Simulation summary

Compound, Case, Functional, "On-site force constant (stiffest axis, with all other atoms held) [eV/Å²]", "On-site force constant (middle axis, with all other atoms held) [eV/Å²]", "On-site force constant (softest axis, with all other atoms held) [eV/Å²]"
4H-carborundum, "substitutional scandium on the silicon site adjacent to oxygen in an interstitial position, 4H polytype, charge -3, Cs symmetry, atom: the defect's O, with 3 Si and 1 Sc as neighbours", DFT (r2SCAN), 26.5, 23.8, 22.1